[HSE06 on r2SCAN geometries] amorphous InGaZnO4 of low density (5.53 g/cm³), H atom (of a hydroxyl; nearest O at 0.987 and 1.96 Å; its O has Ga at 2.05 Å (which has 4 O), In at 2.30 Å (6 O), In at 2.39 Å (5 O)) at an O vacancy holding two H (charge +2; as one H on metal and a hydroxyl; the missing O was bonded to 2 In, 1 Ga and 1 Zn; nearest metals Ga at 1.7 Å, Zn at 2.0 Å, In at 2.6 Å, In at 2.9 Å and Ga at 3.1 Å) (remark: such values missed their lab check, which had only other elements; a learned potential made the glass): C_Q(²H) = 0.236 MHz, EFG tensor asymmetry = 0.03